Calculated properties

Crystal, Symmetry, System, Functional, Remark, Result
gas-phase ion-pair formation e⁻ + GaCl2(Me-amd) → GaCl2⁻ + Me-amd⁺ (rearranged) + e⁻, -, "Me-amd: N,N'-dimethylacetamidinato", B2GP-PLYP-D3(BJ)//ωB97X-D3(BJ), not checked against measurements, thermodynamic energy threshold E_thr at 0 K 9.40 eV
the reaction BHCl2* → BHCl* + Cl* on Mo(110), -, -, harmonic transition-state theory on r2SCAN+rVV10//rev-vdW-DF2, the same calculation in rev-vdW-DF2 missed its lab check on barriers, "log₁₀ of the forward rate constant k_f (s⁻¹) at 200 °C 12.7; log₁₀ of the forward rate constant k_f (s⁻¹) at 300 °C 12.8; log₁₀ of the forward rate constant k_f (s⁻¹) at 400 °C 12.8; log10 of the reverse rate constant in s⁻¹ at 300 °C, per site at unit coverages 2.7; log10 of the reaction probability per incident gas molecule at 300 °C 0.0"
"Si(111), with one CH3 on each top Si atom", -, "band of the Si-C stretch of CH3 bonded to Si (mixed with the motion of the slab's own bonds; 9 modes per cell), 1.2 nm² cell", r2SCAN+rVV10, -, harmonic freq. (intensity-weighted avg.) 680 cm^-1; harmonic wavenumber with deuterium substituted for hydrogen 637 cm^-1
the gas-phase reaction cyclo[C(CH3)(SiH3)CHCHCHCH] → cyclo[CH(CH3)CHCHCHCH] + SiH2, -, -, rev-vdW-DF2//PBE0-D3(BJ), not checked against measurements, ΔH_r(T = 298 K) 241.1 kJ mol⁻¹
"bare NiSi(010), in the setting Pnma, whose b is the shortest axis", -, "Cl atom (bonded to Si of the surface) of reacted SiCl4 (split into Cl3Si (on Ni and Si) and Cl (on Si)), coverage 0.89 per nm²", RPBE ΔSCF on r2SCAN+rVV10 geometries, "its lab check passed, but had no case like this; the thin slab distorts; the surface is metastable, as it has a lower form; other products may be lower", "Cl 2p3/2 binding energy (referenced to the Fermi level, calibrated to one measured line) 198.60 eV"
a-InZnO (In:Zn = 1:1), -, "In atom (bonded to 5 O at 2.08 to 2.27 Å), defect-free, quenched sample 3", r2SCAN with semicore states, "such values missed their lab check, which had only other elements; a learned potential made the glass", ¹¹⁵In nuclear quadrupole coupling constant (C_Q) -140 MHz
Ta3N5 with an amorphous structure, -, "one H2O molecule, at one cell's lowest site, centred 2.05 Å from the nearest atom of the undisturbed glass, closest contact H to N 1.62 Å", r2SCAN+rVV10, "not checked against measurements; a learned potential made the glass; bonds of the glass change; for the intact gas, which may also react with the glass", "ΔE_sol (free gas → dissolved state, negative if exothermic) -0.66 eV; change in zero-point energy on dissolution 0.08 eV"
amorphous HfO2 with 6.7 OH per nm², -, "reaction Hacac → acac* + H* (by O-H scission; Hacac = acetylacetone (enol)), 1.19 nm² cell", optB88-vdW//r2SCAN+rVV10, r2SCAN+rVV10 missed its lab check on barriers; one patch of a glass that a learned potential made, reaction barrier from the adsorbed state 0.30 eV; transition-state energy referenced to the reactants at infinite separation -1.15 eV
beta-Si3N4, P63/m, "C on Si's site next to O on N's site, in its lowest form at each charge", HSE06 hybrid DFT, the supercell may bias an open shell's anisotropy; not checked against measurements, "hydrostatic strain-induced shift in formation energy for charge state q = 0 at ΔV/V = -1.5% -138 meV; hydrostatic strain-induced shift in formation energy for charge state q = 0 at ΔV/V = +1.5% 125 meV; strain-induced shift in formation energy under -2% in-plane biaxial strain on (001), charge state q = 0 -89 meV; strain-induced shift in formation energy under +2% in-plane biaxial strain on (001), charge state q = 0 -26 meV; ΔE_form (-1% strain, uniaxial stress ∥ [100], q = 0, most stable orientation) -113 meV; ΔE_form (+1% strain, uniaxial stress ∥ [100], q = 0, most stable orientation) -79 meV"
"CH2CCH* on TiSi2(131) (C54 phase, Si/Ti termination, cell with a < b < c)", -, -, rev-vdW-DF2, -, net atoms-in-molecules (AIM) charge of the adsorbate -2.02 e; work function change upon adsorption at one adsorbate per 1.11 nm² -0.05 eV; upper end of the adsorbate's harmonic vibrational spectrum 3074 cm^-1
ferroelectric Pca2_1 Hf0.5Zr0.5O2(111) film sandwiched between Ru(0001) electrodes under short-circuit conditions, -, "6 cation planes thick, ordered alloy, hcp Ru strained to fit the film, abrupt single-domain model, polarization counted from cubic fluorite, with 1/2 H added for each outermost cation at its top interface, polarized toward the top interface, at the interface that the polarization points toward", r2SCAN+rVV10, not checked against measurements, greatest out-of-plane protrusion of the film's O atoms past its interfacial cation layer 0.85 Å
V_O with 2 added H near the a-Al2O3/a-InGaZnO4 interface, -, 1.6 Å into the amorphous InGaZnO4 from interface 2, r2SCAN meta-GGA, one site in one model; the passivant doesn't stay bonded at the defect; this method missed its lab check, "O–H bond length in charge state +4 0.982 Å; harmonic O-H stretching-mode wavenumber (q = +4) 3417 cm^-1; anharmonic oxygen-hydrogen stretching wavenumber, charge +4 3159 cm^-1; harmonic O–deuterium stretch wavenumber, q = +4 2488 cm^-1; ν_anh(O-D), charge +4 2352 cm^-1"